DFT results

SnIn$_2$ZnAs$_4$ in I$\bar{4}$2m, #121 was studied in rev-vdW-DF2, where its formation energy equals -0.19 eV/atom.
Y$_2$PrSr$_2$As$_4$Br in P6$_3$/mmc, #194 (temperature: 300) was studied in Boltzmann equation in r²SCAN+rVV10, where its average lattice thermal conductivity at 300 K from the Boltzmann transport equation with r2SCAN equals 4.02 W/m·K, its minimum over directions of the lattice thermal conductivity (LTC) at 300 K using r²SCAN with a dispersion correction equals 1.76 W/m·K, its κ$_L$,max/κ$_L$,min (r2SCAN+vdW, 300 K) equals 2.9, its average frequency-normalised phonon broadening at 300 K from r2SCAN including dispersion interactions equals 0.8 % and its ratio of coherence conductivity κ$_c$ to total lattice thermal conductivity κ$_L$ at 300 K (BTE with the r2SCAN functional) equals 4.79 %.
Within r2SCAN, Ru$_4$Fe$_8$Ta$_{11}$Hf$_2$Sr$_5$Sb$_{13}$S$_5$ in P$\bar{4}$m2, #115 is found to have a ρ of 9.17 g/cm^3, an energy relative to the most stable decomposition products of 33 meV atom⁻¹, a cohesive energy (E$_{coh}$) of 5.31 eV/atom and a density of states at the Fermi level of 0.03 per eV per atom.
Within r²SCAN+rVV10, VTcTe in F-43m is found to have a shear elastic modulus of 45 GPa and a Young modulus of 123 GPa.
WTaKO$_6$ in P3, #143 was studied in r²SCANh, where its magnetic moment per atom equals 0.00 μB/atom.
Within PBEsol, on the structure from r²SCAN, of the electrons alone, at long wavelengths, YWMoO6 in P312 is found to have a refractive index n (PBEsol) of 3.343 and a Δn (PBEsol) of 1.317.
SnCu$_2$CaGeTe$_4$ in Cm, #8 was studied in r2SCAN, where its ε$_{inf}$ equals 18.24.
Within r2SCAN, VBa$_3$KAs$_4$ in P$\bar{4}$3n, #218 is found to have a volume per atom of 33.4 Å^3/atom.
Within r²SCAN+rVV10, CuZnAuI4 in I-4 is found to have a bulk modulus K of 25 GPa.
Na4Li8Sn3Sb in I4/mmm was studied in r2SCAN, where its reflectance contrast between polarisations at 633 nm equals 2 points, its average interband ε$_2$ from 800 to 2500 nm equals 13.8, its volume-normalized absorption cross-section of a small spherical particle in water, averaged over λ = 700–1350 nm equals 27.3 μm² per μm³ and its volume-normalized absorption cross-section of a small spherical particle in water, averaged over λ = 400–700 nm equals 4.7 μm² per μm³.
wurtzite lithium fluoride in P6$_3$mc, #186 was studied in HSEsol, where its magnetic moment per atom equals 0.00 μB/atom.
Within r²SCAN+rVV10, Rh$_4$ZrSc$_3$SbTe$_3$ in P$\bar{4}$2m, #111 is found to have a calculated band-gap energy of 0.97 eV.
Within r2SCAN, NiSi$_3$P$_4$ in Cm, #8 is found to have a bulk modulus K of 106 GPa.
PdCu3Be4 in I4/mmm was studied in revTPSS, where its volume per atom equals 9.9 Å^3/atom.
Within evGW0 from r²SCAN, rock salt calcium monotelluride in Fm$\bar{3}$m, #225 is found to have a lowest direct quasiparticle bandgap at the evGW₀ level of 4.67 eV.
CdZn2Se3 in Cmc21 was studied in r²SCAN+rVV10, where its bulk modulus K equals 63 GPa.